First-principles data

Task: estimate the transition-state theory on optB88-vdW//r2SCAN+rVV10 (no better than guessing on published processes) result for the initial uptake of MoF6 with no inhibitor on bare Mo(110) versus aminated monoclinic HfO2(001), with 3.8 bridging NH2 and 3.8 bridging OH per nm² (precursor pressure at the surface 10 Pa) (remark: r2SCAN+rVV10 missed its lab check on sticking probabilities; first steps on ideal surfaces, not a film's selectivity; the limits are for a further step that takes 1 s or no time; the slab has a lower form; this approach missed its lab check on selectivity; uptake on Mo(110) may be too high).
Answer: lower limit of log10 of the uptake rate on Mo(110) over that on nitrided HfO2 (400 °C) 0.1, lower limit of log10 of the uptake rate on Mo(110) over that on nitrided HfO2 (550 °C) 0.4, upper limit of log10 of the uptake rate on Mo(110) over that on nitrided HfO2 (400 °C) 2.1 and upper limit of log10 of the uptake rate on Mo(110) over that on nitrided HfO2 (550 °C) 2.4